First-principles data

[r²SCAN+SOC] hexagonal TiPdGe (P-62m, hexagonal): electronic DOS in a window of about ±0.4 eV centered on the Fermi energy = 0.581 states/eV per atom
[r²SCAN+D3(BJ)] NbW3S2Se6 (Imm2), neutral Se-on-S antisite, 24-atom cell: electronic DOS in a window of about ±0.4 eV centered on the Fermi energy = 0.313 states/eV per atom
[PBEsol] monoclinic Pd8AgZn2 (C2/m, monoclinic), neutral silver on the palladium site (site 1 of 4), 33-atom cell: electronic DOS in a window of about ±0.4 eV centered on the Fermi energy = 0.754 states/eV per atom
[rVV10] monoclinic PtTa2Te6 (C2/m, monoclinic): electronic DOS in a window of about ±0.4 eV centered on the Fermi energy = 0.300 states/eV per atom, polycrystalline shear modulus in the Voigt-Reuss-Hill approximation = 12.38 GPa, Young's modulus E in the Hill approximation = 33.07 GPa, ω_max(Γ) of the simulation cell = 190.2 1/cm, polycrystalline Poisson's ratio ν (Hill average) = 0.336